Simulation summary

HCl-modified H:Si(100)-(2×1) (1.7 added HCl/nm², originally one H per dimer atom), recoil ejection of H from the surface, hydrogen at a depth of 0.56 Å from the slab's highest atom, attached through 1 H–Si bond, recoiling perpendicularly outward, 0 K, 1.18 nm² cell by RPBE on r2SCAN geometries (remark: the same calculation in r2SCAN missed its lab check on differences between elements' cohesive energies) -> E_removal (neutral H to infinite separation, unrelaxed) 3.34 eV